Computed values

Q: What does r2SCAN+rVV10 give for the reaction O-H* + WF6 → O-WF5* + HF (first ligand exchange) on dried amorphous SiO2, with strained, exposed Si and 1.4 free OH per nm² (computational cell spanning 1.45 nm^2) (remark: one patch of a glass that a learned potential made; charges from the smooth valence density)?
A: The Bader charge QB (reacting O, TS) is -1.37 e, the Bader charge QB (reacting H, TS) is 0.72 e, the Bader charge QB (reacting W, TS) is 3.38 e and the Bader charge QB (reacting F, TS) is -0.71 e.